First-principles data

Task: estimate the hybrid DFT (HSE06) result for Na<sub>2</sub>AgAuPb<sub>2</sub>Se<sub>4</sub> (P-1).
Answer: excess enthalpy over a mechanical mixture of P2/c NaAuPbSe<sub>2</sub> and P2/c NaAgPbSe<sub>2</sub> -2.427 meV atom⁻¹